DFT results

single Zr atom adsorbed at an A-type, square-microfaceted step of Ir(111) / PBEsol (remark: the same calculation in r2SCAN+rVV10 missed its lab check on barriers) / hopping barrier on the upper terrace: 0.397 eV / hopping barrier along the step's foot: 0.610 eV / barrier for descending the step by a hop, from its upper edge: 0.844 eV / Ehrlich-Schwoebel barrier by a hop (descent saddle less terrace saddle): 0.613 eV / barrier for descending the step by exchange, from its upper edge: 0.848 eV / Ehrlich-Schwoebel barrier by exchange (descent saddle less terrace saddle): 0.616 eV
Au adatom at a close-packed Ta(110) step / r²SCAN+rVV10 (remark: this method missed its lab check on barriers; the program warned about an electronic state; the slab's magnetism may be an artefact) / hopping barrier on the upper terrace: 0.431 eV / barrier for descending the step by a hop, from its upper edge: 0.452 eV / Ehrlich-Schwoebel barrier by a hop (descent saddle less terrace saddle): 0.213 eV / barrier for descending the step by exchange, from its upper edge: 0.945 eV / Ehrlich-Schwoebel barrier by exchange (descent saddle less terrace saddle): 0.706 eV
one adsorbed aluminum atom at a step with a triangular microfacet (B type) on the (111) surface of rhodium / r²SCAN+rVV10 (remark: this method missed its lab check on barriers; the slab's magnetism may be an artefact) / hopping barrier on the upper terrace: 0.210 eV / hopping barrier along the step's foot: 0.287 eV / barrier for descending the step by a hop, from its upper edge: 0.589 eV / Ehrlich-Schwoebel barrier by a hop (descent saddle less terrace saddle): 0.471 eV / barrier for descending the step by exchange, from its upper edge: 0.331 eV / Ehrlich-Schwoebel barrier by exchange (descent saddle less terrace saddle): 0.212 eV